Simulation summary

amorphous InGaZnO4 (cooled at 3 K/ps), O atom (bonded to 2 In and 1 Ga; 3.68 Å from the defect) at an O vacancy holding one H (charge -1; as H on metal; the missing O was bonded to 1 Ga and 3 Zn; nearest metals Zn at 2.0 Å, Ga at 2.0 Å, In at 2.1 Å, Zn at 2.8 Å and Ga at 2.9 Å)
functional: LAK on r2SCAN geometries
remark: such values missed their lab check; a learned potential made the glass; metals trap two of the electrons, and in HSE06 such forms are almost never as stable as charge +1
quadrupole coupling C_Q of ¹⁷O: 2.23 MHz

amorphous oxide with a metal composition of In:Ga:Zn = 2:1:2, O atom (bonded to 1 Ga and 3 Zn; 2.95 Å from the defect) at an O vacancy holding one H (charge +1; as H on metal; the missing O was bonded to 1 In, 1 Ga and 2 Zn; nearest metals Zn at 2.0 Å, Zn at 2.0 Å, Ga at 2.2 Å, In at 2.9 Å and Zn at 3.1 Å)
functional: LAK on r2SCAN geometries
remark: such values missed their lab check; a learned potential made the glass; includes a lasting rearrangement of the glass
quadrupole coupling C_Q of ¹⁷O: -2.18 MHz

a-InGaO (In:Ga = 1:5), O atom (bonded to 4 Ga; 3.89 Å from the defect) at an O vacancy (charge +2; the missing O was bonded to 2 In and 2 Ga; nearest metals Ga at 2.0 Å, In at 2.4 Å, In at 3.0 Å, Ga at 3.1 Å and In at 3.3 Å)
functional: HSE06 on r2SCAN geometries
remark: such values missed their lab check; a learned potential made the glass; includes a lasting rearrangement of the glass; the sign means little, as η is near 1
quadrupole coupling C_Q of ¹⁷O: -2.22 MHz

amorphous oxide with a metal composition of In:Ga:Zn = 3:1:1, O atom (bonded to 2 In, 1 Ga and 1 Zn; 3.31 Å from the defect) at interstitial H (charge -1; as a hydroxyl; nearest metals Zn at 2.3 Å, Zn at 2.5 Å, In at 2.5 Å, In at 2.8 Å and Ga at 3.0 Å)
functional: DFT-r2SCAN
remark: such values missed their lab check; a learned potential made the glass; metals trap two of the electrons, and in HSE06 such forms are almost never as stable as charge +1; includes a lasting rearrangement of the glass
quadrupole coupling C_Q of ¹⁷O: 2.56 MHz
field-gradient asymmetry η: 0.65

amorphous In-Zn oxide (In:Zn = 1:1), O atom (bonded to 1 In and 3 Zn; 2.67 Å from the defect) at interstitial H (charge -1; as H on metal; nearest metals Zn at 1.7 Å, In at 1.8 Å, Zn at 2.7 Å, Zn at 2.8 Å and Zn at 2.8 Å)
functional: LAK on r2SCAN geometries
remark: such values missed their lab check; a learned potential made the glass; usually not the lowest form at this charge
quadrupole coupling C_Q of ¹⁷O: 2.40 MHz

amorphous oxide with a metal composition of In:Ga:Zn = 1:1:4, O atom (bonded to 1 Ga and 3 Zn; 2.90 Å from the defect) at an O vacancy holding one H (charge +1; as H on metal; the missing O was bonded to 1 In and 3 Zn; nearest metals Zn at 1.7 Å, Zn at 1.9 Å, In at 2.2 Å, Zn at 2.5 Å and Ga at 3.6 Å)
functional: LAK on r2SCAN geometries
remark: such values missed their lab check; a learned potential made the glass
quadrupole coupling C_Q of ¹⁷O: -3.13 MHz

amorphous oxide with a metal composition of In:Ga:Zn = 1:1:2, O atom (bonded to 2 In, 1 Ga and 1 Zn at 1.90 to 2.27 Å), quenched structure 5, no defects
functional: LAK on r2SCAN geometries
remark: such values missed their lab check; a learned potential made the glass
quadrupole coupling C_Q of ¹⁷O: 2.74 MHz

a-InZnO (In:Zn = 5:1), O atom (bonded to 3 In and 1 Zn at 2.05 to 2.35 Å), quenched structure 1, no defects
functional: r2SCAN with semicore states
remark: such values missed their lab check; a learned potential made the glass; the sign means little, as η is near 1
quadrupole coupling C_Q of ¹⁷O: 3.51 MHz

amorphous In2O3, O atom (bonded to 4 In at 2.12 to 2.22 Å) (the higher in coupling of 2 such), defect-free, quenched sample 3
functional: r2SCAN with semicore states
remark: such values missed their lab check; a learned potential made the glass
quadrupole coupling C_Q of ¹⁷O: 1.99 MHz

amorphous oxide with a metal composition of In:Ga:Zn = 10:1:1, O atom (bonded to 3 In; 2.86 Å from the defect) at an O vacancy holding one H (charge +1; as H on metal; the missing O was bonded to 3 In; nearest metals In at 2.1 Å, In at 2.2 Å, In at 2.3 Å, In at 3.5 Å and In at 3.8 Å)
functional: DFT-r2SCAN
remark: such values missed their lab check; a learned potential made the glass
quadrupole coupling C_Q of ¹⁷O: 5.89 MHz
field-gradient asymmetry η: 0.27

amorphous oxide with a metal composition of In:Ga:Zn = 1:4:1, O atom (bonded to 1 In and 2 Ga at 1.84 to 2.46 Å), quenched structure 1, no defects
functional: HSE06 on r2SCAN geometries
remark: such values missed their lab check; a learned potential made the glass
quadrupole coupling C_Q of ¹⁷O: -3.56 MHz

amorphous oxide with a metal composition of In:Ga:Zn = 2:2:1, O atom (bonded to 2 In and 1 Ga at 1.85 to 2.15 Å), quenched structure 6, no defects
functional: HSE06 on r2SCAN geometries
remark: such values missed their lab check; a learned potential made the glass
quadrupole coupling C_Q of ¹⁷O: 3.05 MHz

amorphous In-Ga-Zn oxide (In:Ga:Zn = 3:1:2), O atom (bonded to 1 In, 1 Ga and 2 Zn at 1.89 to 2.14 Å), defect-free, quenched sample 5
functional: HSE06 on r2SCAN geometries
remark: such values missed their lab check; a learned potential made the glass
quadrupole coupling C_Q of ¹⁷O: 2.84 MHz

amorphous oxide with a metal composition of In:Ga:Zn = 1:3:6, O atom (bonded to 2 Ga and 2 Zn; 2.69 Å from the defect) at interstitial H (charge +1; as a hydroxyl; nearest metals Zn at 2.2 Å, Zn at 2.4 Å, Zn at 2.4 Å, Ga at 2.6 Å and Zn at 2.8 Å)
functional: DFT-r2SCAN
remark: such values missed their lab check; a learned potential made the glass; includes a lasting rearrangement of the glass
quadrupole coupling C_Q of ¹⁷O: -2.79 MHz
field-gradient asymmetry η: 0.33

amorphous In-Ga-Zn oxide (In:Ga:Zn = 4:1:1), O atom (bonded to 3 In and 1 Ga; 2.94 Å from the defect) at an O vacancy (charge 0; the missing O was bonded to 3 In and 1 Zn; nearest metals In at 1.7 Å, In at 2.1 Å, Zn at 2.3 Å, In at 2.4 Å and Zn at 3.3 Å)
functional: DFT-r2SCAN
remark: such values missed their lab check; a learned potential made the glass; it may ionize in a larger cell
quadrupole coupling C_Q of ¹⁷O: -2.81 MHz
field-gradient asymmetry η: 0.51

Ga2O3 in the amorphous state, O atom (bonded to 3 Ga; 2.98 Å from the defect) at an O vacancy (charge 0; the missing O was bonded to 3 Ga; nearest metals Ga at 1.6 Å, Ga at 1.6 Å, Ga at 3.0 Å, Ga at 3.1 Å and Ga at 3.8 Å)
functional: LAK on r2SCAN geometries
remark: such values missed their lab check; a learned potential made the glass
quadrupole coupling C_Q of ¹⁷O: 6.21 MHz

amorphous oxide with a metal composition of In:Ga:Zn = 2:1:1, O atom (bonded to 1 In, 1 Ga and 1 Zn; 2.88 Å from the defect) at interstitial H (charge -1; as H on metal; nearest metals In at 1.8 Å, Zn at 1.9 Å, Zn at 1.9 Å, Zn at 2.3 Å and Ga at 3.2 Å)
functional: DFT-r2SCAN
remark: such values missed their lab check; a learned potential made the glass; usually not the lowest form at this charge
quadrupole coupling C_Q of ¹⁷O: 4.57 MHz
field-gradient asymmetry η: 0.39

amorphous oxide with a metal composition of In:Ga:Zn = 1:3:2, O atom (bonded to 1 In and 2 Ga at 1.91 to 2.09 Å), quenched structure 3, no defects
functional: r2SCAN with semicore states
remark: such values missed their lab check; a learned potential made the glass
quadrupole coupling C_Q of ¹⁷O: 4.97 MHz

amorphous oxide with a metal composition of In:Ga:Zn = 5:1:6, O atom (bonded to 2 In and 1 Zn; to 2 In and 2 Zn without the defect; 2.84 Å from the defect) at interstitial H (charge -1; as H on metal; nearest metals Zn at 1.7 Å, Zn at 1.8 Å, Zn at 2.7 Å, Zn at 3.1 Å and Zn at 3.2 Å)
functional: HSE06 on r2SCAN geometries
remark: such values missed their lab check; a learned potential made the glass; usually not the lowest form at this charge; the sign means little, as η is near 1
quadrupole coupling C_Q of ¹⁷O: 3.91 MHz

amorphous oxide with a metal composition of In:Ga:Zn = 5:1:3, O atom (bonded to 3 In and 1 Zn at 2.05 to 2.48 Å), quenched structure 4, no defects
functional: DFT-r2SCAN
remark: such values missed their lab check; a learned potential made the glass
quadrupole coupling C_Q of ¹⁷O: 2.36 MHz
field-gradient asymmetry η: 0.52

a-InGaO (In:Ga = 3:1), O atom (bonded to 2 In and 1 Ga; 3.42 Å from the defect) (the higher in coupling of 2 such) at interstitial H (charge +1; as a hydroxyl; nearest metals In at 2.5 Å, In at 2.7 Å, In at 2.7 Å, Ga at 2.8 Å and Ga at 2.9 Å)
functional: LAK on r2SCAN geometries
remark: such values missed their lab check; a learned potential made the glass; includes a lasting rearrangement of the glass
quadrupole coupling C_Q of ¹⁷O: 5.89 MHz

a-InZnO (In:Zn = 1:5), O atom (bonded to 3 In and 2 Zn; to 2 In and 2 Zn without the defect; 3.49 Å from the defect) at an O vacancy (charge 0; the missing O was bonded to 3 In and 2 Zn; nearest metals In at 1.5 Å, Zn at 2.2 Å, Zn at 2.3 Å, In at 2.6 Å and In at 2.6 Å)
functional: DFT-r2SCAN
remark: such values missed their lab check; a learned potential made the glass
quadrupole coupling C_Q of ¹⁷O: 2.57 MHz
field-gradient asymmetry η: 0.83

amorphous In-Ga-Zn oxide (In:Ga:Zn = 4:2:3), O atom (bonded to 1 In, 2 Ga and 1 Zn at 1.91 to 2.31 Å), defect-free, quenched sample 3
functional: r2SCAN with semicore states
remark: such values missed their lab check; a learned potential made the glass; the sign means little, as η is near 1
quadrupole coupling C_Q of ¹⁷O: 2.12 MHz

a-InGaO (In:Ga = 1:2), O atom (bonded to 3 Ga; 3.38 Å from the defect) at an O vacancy holding one H (charge +1; as H on metal; the missing O was bonded to 1 In and 3 Ga; nearest metals Ga at 2.1 Å, Ga at 2.1 Å, In at 2.2 Å, Ga at 2.4 Å and Ga at 3.2 Å)
functional: HSE06 on r2SCAN geometries
remark: such values missed their lab check; a learned potential made the glass
quadrupole coupling C_Q of ¹⁷O: 4.02 MHz

amorphous Ga-Zn oxide (Ga:Zn = 1:2), O atom (bonded to 1 Ga and 3 Zn; 2.80 Å from the defect) at an O vacancy holding one H (charge -1; as H on metal; the missing O was bonded to 2 Ga and 1 Zn; nearest metals Zn at 1.6 Å, Ga at 1.8 Å, Zn at 3.0 Å, Ga at 3.2 Å and Zn at 3.3 Å)
functional: DFT-r2SCAN
remark: such values missed their lab check; a learned potential made the glass; metals trap two of the electrons, and in HSE06 such forms are almost never as stable as charge +1
quadrupole coupling C_Q of ¹⁷O: -2.02 MHz
field-gradient asymmetry η: 0.65

amorphous In-Ga-Zn oxide (In:Ga:Zn = 1:2:1), O atom (bonded to 2 In and 2 Ga; 3.22 Å from the defect) at an O vacancy (charge 0; the missing O was bonded to 3 In; nearest metals In at 1.8 Å, In at 2.0 Å, In at 2.6 Å, Ga at 3.4 Å and Ga at 4.0 Å)
functional: DFT-r2SCAN
remark: such values missed their lab check; a learned potential made the glass; includes a lasting rearrangement of the glass
quadrupole coupling C_Q of ¹⁷O: -3.03 MHz
field-gradient asymmetry η: 0.63

a-GaZnO (Ga:Zn = 1:5), O atom (bonded to 4 Zn at 1.92 to 2.20 Å), quenched structure 2, no defects
functional: LAK on r2SCAN geometries
remark: such values missed their lab check; a learned potential made the glass
quadrupole coupling C_Q of ¹⁷O: -2.50 MHz